{"compound": "IrH* dissociation to Ir* + H* at the Al/Ir-terminated IrAl(110) surface", "method": "rev-vdW-DF2", "remark": "this method missed its lab check", "intrinsic activation energy of the surface step, from the adsorbed reactant [eV]": 0.03}
{"compound": "the reaction Si2H6* → 2 SiH3* on Mo(110) precovered with 7.1 F per nm²", "system": "1.12 nm² cell", "method": "r²SCAN+rVV10//rev-vdW-DF2", "remark": "the same calculation in rev-vdW-DF2 missed its lab check on clean surfaces' barriers; the layer rearranges into a higher form than its reference, and a lower one may exist; an adsorbate has partly split; an adsorbed state may be short-lived; it may split as it lands; further bonds break past the saddle", "intrinsic activation energy of the surface step, from the adsorbed reactant [eV]": 0.37}
{"compound": "TiSi(210) surface reaction CH2CH* → CH2C* + H* (Si-terminated slab, cell edges b < c < a)", "method": "optB88-vdW//rev-vdW-DF2", "remark": "the same calculation in rev-vdW-DF2 missed its lab check", "intrinsic activation energy of the surface step, from the adsorbed reactant [eV]": 0.88}
{"compound": "reaction Ru(C6H6)(chd)* → Ru(cyclo[CCHCHCHCHCH])(chd)* + H* on Ru(0001) precovered with 1.3 chd per nm²", "system": "1.59 nm² cell, chd: 1,3-cyclohexadiene", "method": "r²SCAN+rVV10//rev-vdW-DF2", "remark": "the same calculation in rev-vdW-DF2 missed its lab check on clean surfaces' barriers; the search may have missed a lower arrangement of the layer", "intrinsic activation energy of the surface step, from the adsorbed reactant [eV]": 0.68, "coverage-induced shift of the transition-state energy from its clean-surface value, both relative to the gas phase [eV]": 0.58}
{"compound": "reaction Rh(CO)* → Rh* + CO* on Rh(111) precovered with 9.9 AlCl per nm²", "system": "1.01 nm² surface supercell", "method": "optB88-vdW//rev-vdW-DF2", "remark": "the same calculation in rev-vdW-DF2 missed its lab check on clean surfaces' barriers; the surface itself rearranges; the layer rearranges into a higher form than its reference, and a lower one may exist", "intrinsic activation energy of the surface step, from the adsorbed reactant [eV]": 1.38}
{"compound": "the reaction Ir(cyclo[CH2CHCHCHCHCH])(MeCp)* → Ir(MeCp)* + cyclo[CH2CHCHCHCHCH]* on Ir(111)", "method": "optB88-vdW//rev-vdW-DF2", "remark": "the same calculation in rev-vdW-DF2 missed its lab check; the barrier may be far too high, as the path may not begin at the reactant's lowest pose", "intrinsic activation energy of the surface step, from the adsorbed reactant [eV]": 0.63}
{"compound": "Al(CH3)2I* fragmentation step giving Al(CH3)I* + CH3* on an Cu(111) slab", "method": "r²SCAN+rVV10//rev-vdW-DF2", "remark": "the same calculation in rev-vdW-DF2 missed its lab check", "intrinsic activation energy of the surface step, from the adsorbed reactant [eV]": 0.60, "transition-state energy relative to the gas-phase reactant [eV]": -1.45}
{"compound": "surface reaction cyclo[CH2CH2CHCHCH](ads) → CpH(ads) + H(ads) on Al/Ni-terminated NiAl(110)", "method": "RPBE//rev-vdW-DF2", "intrinsic activation energy of the surface step, from the adsorbed reactant [eV]": 0.62}
{"compound": "reaction HCl* → Cl* + H* on Si-terminated C54-TiSi2(111) precovered with 10.3 Cl per nm²", "system": "1.36 nm² surface supercell", "method": "RPBE//rev-vdW-DF2", "remark": "the surface itself rearranges; the layer rearranges into a lower form than its reference; an adsorbed state may be short-lived; the layer has a lower arrangement that the search missed; counts from the reactant's rearranged layer; may include a further rebuilding of the surface; the saddle is mainly another motion than the bond's breaking", "intrinsic activation energy of the surface step, from the adsorbed reactant [eV]": 1.15, "reverse Ea relative to isolated adsorbed products [eV]": 1.25}
{"compound": "elementary step OH* → H* + O* on the Si-terminated (011) facet of PtSi (indexed in the cell with b < a < c)", "method": "r²SCAN+rVV10//rev-vdW-DF2", "remark": "the same calculation in rev-vdW-DF2 missed its lab check", "intrinsic activation energy of the surface step, from the adsorbed reactant [eV]": 1.69}
{"compound": "dissociation of adsorbed Al(CH3)2BrCl into Al(CH3)2Br* and Cl* on Al-terminated Al3Ti(110)", "method": "r²SCAN+rVV10//rev-vdW-DF2", "remark": "the same calculation in rev-vdW-DF2 missed its lab check; the path may rise further; only an estimate, as no saddle converged; further bonds break past the saddle", "intrinsic activation energy of the surface step, from the adsorbed reactant [eV]": 0.56}
{"compound": "the reaction SiF3N(CH3)2* → N(CH3)2* + SiF3* on Si-terminated tetragonal MoSi2(112)", "method": "optB88-vdW//rev-vdW-DF2", "remark": "the same calculation in rev-vdW-DF2 missed its lab check", "intrinsic activation energy of the surface step, from the adsorbed reactant [eV]": 0.66, "transition-state energy relative to the gas-phase reactant [eV]": -0.23}
{"compound": "CNC(a) → CN(a) + C(a) on the nickel (111) surface", "method": "rev-vdW-DF2", "remark": "this method missed its lab check", "intrinsic activation energy of the surface step, from the adsorbed reactant [eV]": 0.62}
{"compound": "formation of AlI* and acac* from Al(acac)I* on the Al/Sc-terminated (111) face of Al3Sc", "system": "acac: acetylacetonate", "method": "RPBE//rev-vdW-DF2", "remark": "DFT didn't follow the whole path", "intrinsic activation energy of the surface step, from the adsorbed reactant [eV]": 0.92}
{"compound": "reaction Zr(N(CH3)2)4* → Zr(CH3NCH2)(N(CH3)2)3* + H* on Si-terminated ZrSi2(021) (axes c < a < b)", "method": "rev-vdW-DF2", "remark": "this method missed its lab check", "intrinsic activation energy of the surface step, from the adsorbed reactant [eV]": 0.91, "transition-state energy relative to the gas-phase reactant [eV]": -1.37}
{"compound": "Ti(NH)F3(ads) → Ti(NH)F2(ads) + F(ads) on TiN(100) with mixed N/Ti termination", "method": "optB88-vdW//rev-vdW-DF2", "remark": "the same calculation in rev-vdW-DF2 missed its lab check", "intrinsic activation energy of the surface step, from the adsorbed reactant [eV]": 1.62}